Calculated properties

* In4Al3As2Sb5 (space group Cm), Al-site Sn (Sn_Al) (next to 4 Sb), site fraction 1/9: AM05 calculated energy separation between the highest filled and lowest empty states 0.000 eV
* barium uranium copper sulfide (Ba2UCu2S5) (space group C2/m): HSE calculated energy separation between the highest filled and lowest empty states 1.440 eV, maximum atom-resolved spin moment 1.875 Bohr magnetons
* alpha-Li2O, Li-site Sn (Sn_Li), doped with 6.25% tin: HSE12 calculated energy separation between the highest filled and lowest empty states 1.346 eV, M_tot per cell 1 Bohr magnetons, maximum atom-resolved spin moment 0.150 Bohr magnetons
* Zn7S4Te3 (space group R3m), neutral Cu interstitial, 42-atom cell: GGA-PBEsol calculated energy separation between the highest filled and lowest empty states 0.000 eV
* orthorhombic InS, In-site Pt (Pt_In), site fraction 1/16: vdW-DF3-opt2 (remark: doubtful) calculated energy separation between the highest filled and lowest empty states 0.000 eV
* hexagonal perovskite NaBa3Ru2O9, Ru-site Sb (Sb_Ru), site fraction 1/4: vdW-DF2 (remark: not the ground state) calculated energy separation between the highest filled and lowest empty states 0.000 eV
* PtPdTe2Se2 (space group Pc), Te-site Br (Br_Te) (next to 1 Pd, 2 Pt and 1 Se), site fraction 1/8: HSE calculated energy separation between the highest filled and lowest empty states 0.000 eV
* TiPt3SSe7 (space group Cm): optB88-vdW calculated energy separation between the highest filled and lowest empty states 0.000 eV
* LiCu2SbSe4 (space group I-42m): HSE calculated energy separation between the highest filled and lowest empty states 0.938 eV
* indium gallium aluminum arsenide (In3Ga2AlAs6) (space group Pm): rev-vdW-DF2 calculated energy separation between the highest filled and lowest empty states 0.029 eV
* In2GaAlTe4 (space group I-42m), Cd substituting for In, 1 in 8: HSE calculated energy separation between the highest filled and lowest empty states 0.000 eV
* In5AlAs3Sb3 (space group P3m1): vdW-DF2 calculated energy separation between the highest filled and lowest empty states 0.000 eV
* CdHg3S2Te2 (space group Amm2), neutral S-on-Te antisite (next to 4 Hg), 32-atom cell: HSE calculated energy separation between the highest filled and lowest empty states 0.181 eV
* Ga7PAs4Sb2 (space group C2), neutral Sb vacancy (site 1 of 2), 28-atom cell: GGA-PBEsol calculated energy separation between the highest filled and lowest empty states 0.000 eV
* silver mercury thallium sulfide (AgHg2TlS4) (space group I-42m): GGA-PBEsol calculated energy separation between the highest filled and lowest empty states 0.000 eV
* CdZn3Se2Te2 (space group P3m1), Sb substituting for Te (next to 3 Cd and 1 Zn), 25% Sb: r²SCAN+D3(BJ)-ATM calculated energy separation between the highest filled and lowest empty states 0.000 eV
* Mo2SSe2Te (space group Cm), Te-site As (As_Te) (site 2 of 2), site fraction 1/4: r²SCAN+D3(BJ) calculated energy separation between the highest filled and lowest empty states 0.000 eV
* magnesium nickel boride (Mg4NiB15) (space group P1), pair in the far arrangement: DFT-LDA calculated energy separation between the highest filled and lowest empty states 0.000 eV
* LuHCl, H-site C (C_H) in a sheet, site fraction 1/8: HSE12 (remark: doubtful: the run may have ended in a false, metastable or unconverged electronic or spin state) calculated energy separation between the highest filled and lowest empty states 0.627 eV
* niobium ruthenium silicide (Nb2RuSi2) (space group C2/m), neutral Nb vacancy defect (Vac_Nb), 30 atoms/cell: r²SCAN+D3(BJ) calculated energy separation between the highest filled and lowest empty states 0.000 eV
* lithium niobium oxide (Li2NbO3) (space group C2/m), Nb-site vanadium, site fraction 1/6: DD-r²SCANH calculated energy separation between the highest filled and lowest empty states 2.361 eV, M_tot per cell 2 Bohr magnetons, maximum atom-resolved spin moment 1.609 Bohr magnetons
* MgPb2SnTe4 (space group P2/m), neutral Li interstitial, 32-atom cell: GGA-PBEsol calculated energy separation between the highest filled and lowest empty states 0.000 eV
* zinc tantalum oxide (ZnTa2O6) (space group P4_2/mnm), Ta-site Ca (Ca_Ta), site fraction 1/8: M06 calculated energy separation between the highest filled and lowest empty states 0.000 eV
* Cd4Hg3S6Se (space group R3m), neutral Se-on-S antisite defect (Se_S) (site 1 of 6), 42 atoms/cell: HSE calculated energy separation between the highest filled and lowest empty states 0.661 eV